Computed values

Q: What does TASK give for an O-vacancy defect with NH added, near the a-SiO2/a-InGaZnO4 heterointerface (in the amorphous SiO2, 5.6 Å away from interface 1) (remark: one site in one model; the same calculation in HSE06 missed its lab check)?
A: The defect level (+1/0) above E_V of a-InGaZnO4 is 0.31 eV.

Q: What does HISS give for O-vacancy defect near the interface of an amorphous Al2O3 film on amorphous InGaZnO4 (in the amorphous InGaZnO4, 2.4 Å away from interface 1) (remark: one site in one model; the glass itself may hold the carrier; a nearby site is lower; a lower state of another sort isn't counted; a lower structure may be missing; the same calculation in HSE06 missed its lab check)?
A: The defect level (+2/0) above E_V of a-InGaZnO4 is 3.25 eV.